Crystal, Space group, System, Theory, Remark, Result
Mg1 O2 Zn1, R-3m, shear strain of +3.6% between the [11-20] and [1-100] directions, rigid-ion Morse (force field), -, energy relative to the unstrained cell 4.049 meV/atom; shear stress 3.881 GPa
CuInPI, I212121, -1.5% biaxial strain in the (100) plane, PBEsol, -, "energy relative to the unstrained cell 2.034 meV/atom; mean in-plane stress, positive in tension -0.812 GPa"
CsICl2, R-3m, +1.5% shear strain between [0001] and [1-100], PBEsol, -, energy relative to the unstrained cell 0.158 meV/atom; shear stress 0.093 GPa
Hf1 Se2 Sn1 Te2, -, "sheet, biaxial in-plane strain ε = -3%", PBE, doubtful, energy relative to the unstrained cell 17.82 meV/atom
Ge1 O7 Si1 Y2, Cm, biaxially strained by +2% in the (001) plane, PBEsol, -, "energy relative to the unstrained cell 5.842 meV/atom; mean in-plane stress, positive in tension 3.562 GPa"
Br1 Hg2 I1, I4mm, "+3% (110) biaxial strain, out-of-plane dimension fixed", SevenNet-0 (machine-learned potential), -, "energy relative to the unstrained cell 6.011 meV/atom; mean in-plane stress, positive in tension 0.728 GPa"
2H-WSe2, P6_3/mmc, under uniaxial strain of +2% in the [1-100] direction, SevenNet-l3i5+D3(BJ) (machine-learned potential), -, "energy relative to the unstrained cell 3.002 meV/atom; uniaxial stress, positive in tension 2.411 GPa"
In3 Sn2, Fmmm, "+2.4% (001) biaxial strain, out-of-plane dimension fixed", PBEsol, doubtful, energy relative to the unstrained cell 8.901 meV/atom